First-principles data

Q: What does DFT-HSE06 give for Cs3Rb2CuSbP [R3m]?
A: The theoretical density is 4.145 g/cc, the average distance from each atom to its closest neighbor is 3.163 Å, the a-axis length is 6.230 Å, the c-axis lattice parameter is 28.10 Å and the average distance from the P site to the atoms in its nearest-neighbour shell is 2.208 Å.

Q: What does DFT-r2SCAN give for CaYLi2Sn2 [P-3m1]?
A: The theoretical density is 4.315 g/cc, the average distance from each atom to its closest neighbor is 2.943 Å, the a-axis length is 4.769 Å, the c-axis lattice parameter is 7.432 Å and the Li-site bond length averaged over the 3 nearest neighbours is 2.753 Å.

Task: estimate the DFT-r2SCAN result for Ti2ReGa2 [P4/mbm].
Answer: theoretical density 9.268 g/cc, average distance from each atom to its closest neighbor 2.496 Å, a-axis length 6.652 Å, c-axis lattice parameter 3.412 Å and Re-site bond length averaged over the 4 nearest neighbours 2.614 Å

Q: What does DFT-PBEsol give for Ru4CuAl3 [P4/mmm]?
A: The theoretical density is 8.764 g/cc, the average distance from each atom to its closest neighbor is 2.563 Å, the a-axis length is 4.186 Å, the c-axis lattice parameter is 5.935 Å and the Cu-site bond length averaged over the 8 nearest neighbours is 2.560 Å.

Q: What does DFT-r2SCAN give for Ga3Sb4BN8 [P3m1]?
A: The theoretical density is 5.696 g/cc, the average distance from each atom to its closest neighbor is 1.955 Å, the a-axis length is 3.169 Å, the c-axis lattice parameter is 27.46 Å and the Sb-site bond length averaged over the 4 nearest neighbours is 2.366 Å.

Task: estimate the DFT-PBEsol result for MgTiHgGa [Pmmm].
Answer: theoretical density 8.166 g/cc, average distance from each atom to its closest neighbor 2.823 Å, a-axis length 3.897 Å, b 4.086 Å, c-axis lattice parameter 4.374 Å and Hg-site bond length averaged over the 12 nearest neighbours 2.915 Å

Task: estimate the DFT-r2SCAN result for LiAuH2S2 [Pm].
Answer: theoretical density 4.561 g/cc, average distance from each atom to its closest neighbor 1.704 Å, a-axis length 4.784 Å, b 4.218 Å, c-axis lattice parameter 4.882 Å and β (conventional cell) 93.73 deg

Task: estimate the HSE06+D3 result for CSe [Pnma].
Answer: theoretical density 2.296 g/cc, average distance from each atom to its closest neighbor 1.659 Å, a-axis length 8.458 Å, b 7.009 Å, c-axis lattice parameter 4.440 Å and average distance from the Se site to the atoms in its nearest-neighbour shell 1.659 Å

In the lab, ThS2 (orthorhombic, Pnma) shows a density of 7.36 g/cm³.
Q: What does DFT-PBEsol give for ThS2 [P4/nmm]?
A: The theoretical density is 7.439 g/cc, the average distance from each atom to its closest neighbor is 2.789 Å, the a-axis length is 4.275 Å, the c-axis lattice parameter is 7.235 Å and the Th-site bond length averaged over the 9 nearest neighbours is 2.945 Å.

Q: What does DFT-PBEsol give for Cs2ScRuO6 [Fm-3m]?
A: The theoretical density is 6.204 g/cc, the average distance from each atom to its closest neighbor is 2.131 Å, the a-axis length is 8.162 Å and the Cs-site bond length averaged over the 12 nearest neighbours is 2.889 Å.

Task: estimate the DFT-PBEsol result for L12 AgCu3 [Pm-3m].
Answer: theoretical density 9.671 g/cc, average distance from each atom to its closest neighbor 2.627 Å, a-axis length 3.715 Å and Ag-site bond length averaged over the 12 nearest neighbours 2.627 Å

Task: estimate the DFT-r2SCAN result for CaMg2Hf9P3 [P-3m1].
Answer: theoretical density 8.622 g/cc, average distance from each atom to its closest neighbor 2.623 Å, a-axis length 6.879 Å, c-axis lattice parameter 8.402 Å and P-site bond length averaged over the 6 nearest neighbours 2.433 Å

Task: estimate the DFT-PBEsol result for AlPd3 [Pm-3m].
Answer: theoretical density 10.08 g/cc, average distance from each atom to its closest neighbor 2.722 Å, a-axis length 3.850 Å and Al-site bond length averaged over the 12 nearest neighbours 2.722 Å

When Cr (bcc, Im-3m) is measured, the density is 7.2 g/cm³.
Q: What does DFT-PBEsol give for Cr [P63/mmc]?
A: The theoretical density is 7.543 g/cc, the average distance from each atom to its closest neighbor is 2.466 Å, the a-axis length is 2.466 Å, the c-axis lattice parameter is 8.694 Å and the Cr-site bond length averaged over the 12 nearest neighbours is 2.532 Å.

Q: What does r2SCAN+D3(BJ) give for C18H10I2O2S2 [P21/c]?
A: The theoretical density is 2.205 g/cc, the average distance from each atom to its closest neighbor is 1.288 Å, the a-axis length is 5.145 Å, the b is 16.28 Å, the c-axis lattice parameter is 10.53 Å and the β (conventional cell) is 100.1 deg.

Q: What does DFT-r2SCAN give for Sc4AsTeSeS [P2/m]?
A: The theoretical density is 4.897 g/cc, the average distance from each atom to its closest neighbor is 2.668 Å, the a-axis length is 6.708 Å, the b is 3.868 Å, the c-axis lattice parameter is 6.826 Å and the β (conventional cell) is 109.1 deg.

Q: What does DFT-r2SCAN give for OsAg2CuO4 [P2/m]?
A: The theoretical density is 8.749 g/cc, the average distance from each atom to its closest neighbor is 2.032 Å, the a-axis length is 5.628 Å, the b is 2.787 Å, the c-axis lattice parameter is 6.934 Å and the β (conventional cell) is 111.4 deg.

Task: estimate the DFT-r2SCAN result for La2Ni2O5 [Pbam].
Answer: theoretical density 7.340 g/cc, average distance from each atom to its closest neighbor 2.006 Å, a-axis length 5.383 Å, b 10.55 Å, c-axis lattice parameter 3.784 Å and Ni-site bond length averaged over the 4 nearest neighbours 1.894 Å

Task: estimate the DFT-PBEsol result for C4H14Br2CoN2O6 [P2_1/c].
Answer: theoretical density 2.162 g/cc, average distance from each atom to its closest neighbor 1.184 Å, a-axis length 9.675 Å, b 6.962 Å, c-axis lattice parameter 11.18 Å and β (conventional cell) 124.3 deg

Task: estimate the DFT-r2SCAN result for YTiPt2 [P4/mmm].
Answer: theoretical density 11.90 g/cc, average distance from each atom to its closest neighbor 2.796 Å, a-axis length 3.218 Å, c-axis lattice parameter 7.102 Å and Ti-site bond length averaged over the 8 nearest neighbours 2.693 Å

Task: estimate the DFT-r2SCAN result for antiperovskite Ca3SnO [Pm-3m] (biaxially strained by -0.75% in the (110) plane).
Answer: theoretical density 3.811 g/cc, average distance from each atom to its closest neighbor 2.599 Å, shortest O–neighbor distance in the first coordination shell 2.395 Å, longest center-to-vertex distance in the O coordination polyhedron 2.408 Å and (110) out-of-plane strain 0.290 %

Experimentally, CaB2O4 (II, Pccn) has a density of 2.885 g/cm³ (high-pressure form made at 12-15 kbar).
Task: estimate the DFT-r2SCAN result for CaB2O4 [Cccm].
Answer: theoretical density 3.087 g/cc, average distance from each atom to its closest neighbor 1.614 Å, a-axis length 4.055 Å, b 8.150 Å, c-axis lattice parameter 8.185 Å and O-site bond length averaged over the 2 nearest neighbours 1.487 Å

Q: What does DFT-r2SCAN give for In2Al4N5Sb [P3m1]?
A: The theoretical density is 5.093 g/cc, the average distance from each atom to its closest neighbor is 2.013 Å, the a-axis length is 3.235 Å, the c-axis lattice parameter is 19.04 Å and the N-site bond length averaged over the 4 nearest neighbours is 1.991 Å.

Task: estimate the DFT-r2SCAN result for LiCoSe2 [R-3m].
Answer: theoretical density 5.527 g/cc, average distance from each atom to its closest neighbor 2.491 Å, a-axis length 3.561 Å, c-axis lattice parameter 18.37 Å and Co-site bond length averaged over the 6 nearest neighbours 2.410 Å

Q: What does r2SCAN+D3(BJ) give for Zr3S2Se2Te2 [P3m1] (P3m1 order with 26% unlike pairs)?
A: The theoretical density is 5.124 g/cc, the average distance from each atom to its closest neighbor is 2.717 Å, the a-axis length is 3.715 Å and the c-axis lattice parameter is 40.72 Å.

Q: What does DFT-PBEsol give for GdNiP2 [P4/nmm]?
A: The theoretical density is 7.147 g/cc, the average distance from each atom to its closest neighbor is 2.492 Å, the a-axis length is 3.691 Å, the c-axis lattice parameter is 9.477 Å and the average distance from the P site to the atoms in its nearest-neighbour shell is 2.577 Å.

Q: What does r2SCAN+D3(BJ) give for C14H20AuF12N2O2 [P2/c]?
A: The theoretical density is 2.294 g/cc, the average distance from each atom to its closest neighbor is 1.206 Å, the a-axis length is 12.36 Å, the b is 6.517 Å, the c-axis lattice parameter is 14.04 Å and the β (conventional cell) is 120.5 deg.

Q: What does DFT-r2SCAN give for Co2Pt3Ni3 [Pm]?
A: The theoretical density is 14.49 g/cc, the average distance from each atom to its closest neighbor is 2.531 Å, the a-axis length is 5.221 Å, the b is 3.677 Å, the c-axis lattice parameter is 5.828 Å and the β (conventional cell) is 115.7 deg.

Task: estimate the DFT-r2SCAN result for CuIn4Sb4S [R3m].
Answer: theoretical density 5.485 g/cc, average distance from each atom to its closest neighbor 2.679 Å, a-axis length 4.493 Å, c-axis lattice parameter 54.14 Å and Cu-site bond length averaged over the 4 nearest neighbours 2.601 Å

Task: estimate the DFT-r2SCAN result for ZrW2TaC4 [C2/m].
Answer: theoretical density 12.82 g/cc

Task: estimate the DFT-r2SCAN result for PtAgSn6 [R-3].
Answer: theoretical density 8.363 g/cc, average distance from each atom to its closest neighbor 2.695 Å, a-axis length 6.622 Å, c-axis lattice parameter 15.92 Å and Pt-site bond length averaged over the 6 nearest neighbours 2.673 Å

Q: What does HSE06+D3 give for C8H4Sb2 [P2_1/c]?
A: The theoretical density is 2.334 g/cc, the average distance from each atom to its closest neighbor is 1.279 Å, the a-axis length is 4.947 Å, the b is 9.935 Å, the c-axis lattice parameter is 11.02 Å and the β (conventional cell) is 115.4 deg.